DFT results

We ran PET-MAD-S 1.6 (machine-learned potential) on indium incorporated on the scandium sublattice (site 3 of 3) in Sc₅Ti₃N₈ [R3̄m] (site fraction 1/10) and found that its substitution energy E_sub is 5.59 eV.
We ran r²SCAN on tellurium incorporated on the beryllium sublattice in zinc-blende BeSe [F4̄3m] (site fraction 1/27) (remark: doubtful) and found that its substitution energy E_sub is 5.56 eV.
When bismuth incorporated on the tungsten sublattice in ordered W₀.₂₅Mo₀.₇₅Se₁.₇₅Te₀.₂₅ [P3m1] (site fraction 1/4) is calculated with MS0 (remark: doubtful: it includes the strain energy of another functional's geometry), the substitution energy E_sub is 5.19 eV.
When Si substituting for Bi in Ag4BiSb [F-43m] (1 in 4) is calculated with GGA-PBEsol (remark: doubtful), the substitution energy E_sub is 1.08 eV.
When gallium incorporated on the germanium sublattice in Ca₂Cu₃Ge [P6₃/mmc] (site fraction 1/6) is calculated with r²SCAN+D3(BJ)-ATM, the substitution energy E_sub is 0.24 eV.
We ran r²SCAN+rVV10 on tellurium incorporated on the phosphorus sublattice (4-fold site) in MgP₄ [P1̄] (site fraction 1/24) (remark: doubtful: it includes the strain energy of another functional's geometry) and found that its substitution energy E_sub is 1.28 eV.
We ran r²SCAN on germanium incorporated on the arsenic sublattice (site 2 of 3) in Ga₂AlAs₃ [C2] (site fraction 1/24) (remark: doubtful) and found that its substitution energy E_sub is 1.59 eV.
When titanium incorporated on the iron sublattice in CuAl2-type FeSn₂ (site fraction 1/8) is calculated with r²SCAN+rVV10 (remark: not the ground state), the substitution energy E_sub is -0.91 eV.